Calculated properties

Calculations on CBrF3 [Cmc21] (on the lattice of CClF3) with RS-DDH yield a calculated minimum direct energy gap of 9.189 eV.
Calculations on monoclinic FeNb₂S₆ [Cm, No. 8] (+1.6% uniaxial strain along [010]) with DSH (remark: doubtful: the step to a band edge, which was taken from another method's bands, may not hold here) yield a calculated minimum direct energy gap of 1.875 eV.
Calculations on CaSnCl4 [C2/m] (on the lattice of CaSnBr4) with HSE yield a calculated minimum direct energy gap of 4.124 eV and a direction-averaged hole mass mh (harmonic mean) of 1.493 m_0.
Calculations on cubic Cu₃N [Pm3̄m, No. 221] (+0.8% biaxial strain in the (110) plane) with HSE yield a calculated minimum direct energy gap of 1.648 eV. When Cu3N (Pm-3m) is measured, the smallest direct gap is 1.9 eV (direct Tauc gap, N-rich film sputtered in N2+Ar at 5.0 Pa, surface oxidised, transmission).
With r2SCAN0, we obtain for rhombohedral GaBP₂ [R3m, No. 160] a calculated minimum direct energy gap of 2.604 eV.
Calculations on hexagonal PbZnSSe [P6₃mc, No. 186] (on the lattice of HgZnSSe) with LDA yield a calculated minimum direct energy gap of 0.703 eV.
Calculations on orthorhombic ordered In₀.₈Al₀.₂P₀.₈Sb₀.₂ [Imm2, No. 44] (+3% biaxial strain in the (001) plane) with HSE yield a calculated minimum direct energy gap of 0.981 eV and a median optical transition energy E_med of 4.449 eV.
Calculations on triclinic ordered Cs₀.₄Na₀.₂Li₀.₄Br [P1, No. 1] (+3% uniaxial strain along [100]) with GW (G0W0 from r2SCAN) yield a calculated minimum direct energy gap of 6.769 eV.